DFT results

hafnium tantalum niobium carbide (Hf2TaNbC4) [C2/m, no. 12] / DFT (PBE) / volume 11.8 Å³ per atom
titanium tungsten aluminum carbide (Ti3W3Al2C4) [P-3m1, no. 164] / r2SCAN meta-GGA / volume 12.3 Å³ per atom
LiScAs2O7 [C2, no. 5] / MACE-MPA-0 (machine-learned potential) / volume 13.0 Å³ per atom
FeMoPBi [Pm] / DFT (PBE) / volume 17.0 Å³ per atom
AlB7N8 [Imm2, no. 44], external pressure of 4 GPa / DFT-LDA / volume 8.3 Å³ per atom
hafnium zirconium titanium oxide (HfZrTi2O8) [C222, no. 21], +1.5% (001) biaxial strain / DFT (PBE) / volume 13.2 Å³ per atom
tin silicide (SnSi5) [P31m, no. 157] / DFT (PBE) / volume 22.7 Å³ per atom
YLu2ScO6 [R3], +0.5% biaxial strain in the (11-20) plane / PET-OMat-S (machine-learned potential) / volume 14.3 Å³ per atom
copper zinc oxide (CuZn2O3) [P3m1, no. 156] / r2SCAN meta-GGA / volume 11.7 Å³ per atom
strontium barium hafnium oxide (SrBaHf2O6) [P4/mmm, no. 123] / DFT (PBEsol) / volume 14.0 Å³ per atom
PbSi6C7 [R3m, no. 160] / SevenNet-0 (machine-learned potential) / volume 11.5 Å³ per atom
Bi3SbTe6 [R3m, no. 160], -3% (0001) biaxial strain / PET-MAD-S 1.6+D3(BJ) (machine-learned potential) / volume 33.4 Å³ per atom